Simulation summary

1. YCoC2 in Amm2: r2SCAN bulk modulus 179 GPa
2. InGa3N4 in Cm: r2SCAN bulk modulus 177 GPa
3. TiTa2Ru3 in #123: r2SCAN bulk modulus 254 GPa
4. La2Rh2Au3 in #12: r2SCAN bulk modulus 104 GPa
5. Sc5NbZn4 in #123: r2SCAN bulk modulus 87 GPa
6. Zr6AuSn in #200: r2SCAN bulk modulus 114 GPa
7. Ba4Nb2WO12 in #160: r2SCAN bulk modulus 118 GPa
8. C16H17NO in #4: r2SCAN+rVV10 bulk modulus 13 GPa
9. Ta2Mo2C3 in #12: r2SCAN bulk modulus 248 GPa
10. Y3Rh8Bi in #160: r2SCAN bulk modulus 163 GPa
11. Mg8Pt2Au in C2/m: r2SCAN bulk modulus 63 GPa
12. ScMg2Rh in #139: r2SCAN bulk modulus 68 GPa